First-principles data

Formula  Space group  System  Method  Result
TiFePtZn  F-43m  -  AM05  density of states within about 0.4 eV of the Fermi level 0.402 states/eV per atom
Mo2Re2S7Se  P3m1  at 1.5 GPa  r2SCAN+D3(BJ)  density of states within about 0.4 eV of the Fermi level 0.478 states/eV per atom
NbIr  Pmma  -  WC  density of states within about 0.4 eV of the Fermi level 0.866 states/eV per atom
Zr5PtFe4  P4/mmm  spins ferromagnetic  LDA  density of states within about 0.4 eV of the Fermi level 0.846 states/eV per atom; largest spin moment on one atom 0.000 μB